Computed values

| compound | symmetry | system | functional | remark | directionally averaged hole effective mass (harmonic mean) [m_e] |
|---|---|---|---|---|---|
| tetragonal ordered Ba0.5Sr0.5TiO3 | P4/mmm, No. 123 | [001] axis strained uniaxially by -0.5% | DFT (PBEsol) | doubtful | 1.137 |
| trigonal ScGe2SbTe5 | P3m1, No. 156 | - | DFT-LDA | - | 0.142 |